Ni3Pr2As2P2(111) in P-4m2
functional: RPBE
CH3 adsorption energy (RPBE): 0.84 eV
DFT-RPBE adsorption energy E_ads of C: 3.12 eV
RPBE adsorption energy of C relative to that of CH3: 2.28 eV

NiScGe in Pnma
functional: r²SCAN
formation energy per atom: -0.85 eV/atom

cubic perovskite BaLiH3
functional: QSGW with the vertex
vertex-corrected QSGW band gap: 4.32 eV
smallest direct gap in vertex-corrected quasiparticle self-consistent GW: 4.72 eV

Na2HfCl6 in C2/m
functional: r²SCAN+rVV10
net magnetization: 0.00 μB/atom

cubic BaZrO3 in Pm-3m
functional: r²SCAN, with faces that PET-OMat relaxed and DFT didn't
E_f of a 5 nm particle (ML-relaxed slabs, no DFT relaxation): -3.473 eV/atom

ScCu2TlP2 in P-3m1, (0001) surface, another cut
functional: r²SCAN
surface energy σ: 0.32 J/m²

Ga10Co2Ti2H in I4mm, no spin
functional: r²SCAN
V/N: 14.1 A^3/atom

perovskite WLaN3
functional: r²SCAN
formation energy per atom: -1.22 eV/atom

CsLi3F4 in P-62c
functional: DD-r²SCANH with spin-orbit coupling
DD-r²SCANH direct–fundamental gap difference Eg,dir − Eg: 0.19 eV

(001) surface of Sn-containing Si at +4% strain and a relative Br chemical potential of −0.29 eV
functional: r²SCAN
Δμ at which the surface clears: -1.12 eV
chemical-potential margin to the nearest phase boundary: 0.78 eV
ΔE_seg: -0.175 eV

Li3NpO5 in Cmcm
functional: r²SCAN+rVV10
V/N: 12.2 A^3/atom

TlPb2BrCl6 in P21/m
functional: HSE06
calculated smallest direct gap: 2.51 eV

high-k/metal gate stack of TaC over 1.4 nm HfO2 over 0.5 nm SiO2 with 2 N incorporated in the oxygen plane and 3 Ru in the contact plane
functional: PBE
gate-source threshold voltage: 0.0758 V
channel sheet carrier density: 12.9 10¹²/cm²
effective work function (EWF): 4.27 eV
work of separation: 4.19 J/m²

beta-SbO2 in C2/c, hydrogen at an interstitial site (H(i))
functional: the study of a defect (r²SCAN, against HSE06's band edges)
ΔEf of the defect at midgap under optimal growth conditions for its formation: 0.28 eV

Ru2YSi2 in I4/mmm
functional: PBE
calculated energy band gap: 0.00 eV

GaN: GaN with 1 C and 1 O added, and 1 N removed, in charge state +2, structure 0c1b67
functional: PBEsol
energy referenced to the starting point: -4.57 eV